[r2SCAN + transition-state theory] an interstitial H2 molecule in amorphous In-Ga-Zn oxide (In:Ga:Zn = 3:1:1), mean over sites beside voids (remark: a learned potential made the glass; not checked against measurements): log10 of the lowest-energy-barrier H2 hop rate per second at 100 °C (charge 0) = -2.4, log10 of the lowest-energy-barrier H2 hop rate per second at 250 °C (charge 0) = 1.8, log10 of the lowest-energy-barrier H2 hop rate per second at 400 °C (charge 0) = 4.1
[HSE06 (relaxed in HSE06) + transition-state theory with r2SCAN prefactors] H interstitial in amorphous In-Ga-Zn-O (In:Ga:Zn = 1:3:2), site-averaged (remark: a learned potential made the glass; not checked against measurements; in r2SCAN it would probably ionise first at some sites; leaves out hops that are too fast for the theory, which lowers the mean): log10 of the hop rate (s⁻¹) for the lowest-barrier H jump between metal atoms, charge state -1, 400 °C = 6.7
[HSE06 (relaxed in HSE06) + transition-state theory with r2SCAN prefactors] H_O in a-SnZnO (Sn:Zn = 2:1), site-averaged (remark: a learned potential made the glass; not checked against measurements; in r2SCAN it would probably ionise first at some sites): log10 hopping rate [s⁻¹], metal-bound H to OH, lowest-Ea hop, charge state +1, 100 °C = -0.3, log10 hopping rate [s⁻¹], metal-bound H to OH, lowest-Ea hop, charge state +1, 250 °C = 3.6, log10 hopping rate [s⁻¹], metal-bound H to OH, lowest-Ea hop, charge state +1, 400 °C = 5.8
[r2SCAN + transition-state theory] O vacancy with two H inside, in amorphous InGaZnO (cation ratio In:Ga:Zn = 1:4:1), site-averaged (remark: a learned potential made the glass; not checked against measurements): log10 of the hop rate (s⁻¹) for the lowest-barrier H jump between metal atoms, charge state 0, 100 °C = 1.8, log10 of the hop rate (s⁻¹) for the lowest-barrier H jump between metal atoms, charge state 0, 250 °C = 5.0